Calculated properties

MFM capacitor at V = 0 (film: Pca21 Hf0.5Zr0.5O2 (001), both electrodes: W (110)), 8 cation planes thick, ordered alloy, at -2% biaxial strain, bcc W strained to fit the film, abrupt single-domain model, polarization counted from cubic fluorite, at the interface that the polarization points toward by r2SCAN+rVV10 (remark: not checked against measurements) => interfacial Hf–W contact density (Hf in the film, W in the electrode) 17.1 per nm², length of the shortest contact between hafnium in the film and tungsten in the electrode 2.84 angstrom, average Hf–W contact length (Hf in the film, W in the electrode) 3.34 angstrom